First-principles data

| crystal | system | functional | remark | net Bader charge of the tungsten atom in the ground state [e] | final-state partial charge on W from Bader analysis, including the charge of the core hole [e] | adsorbate Bader electron gain in the core-hole state (overstates charge transfer) |
|---|---|---|---|---|---|---|
| bare Rh(111) slab | W atom (in Cl3W; bonded to 3 Cl, and to 4 Rh of the surface) of the adsorbed product of the step WCl4* → WCl3* + Cl* (earlier: WCl5 dissociates at its bond to Cl), coverage 1.01 per nm² | r²SCAN on r²SCAN+rVV10 geometries | the product may have lower forms | 1.56 | 1.11 | 1.30 |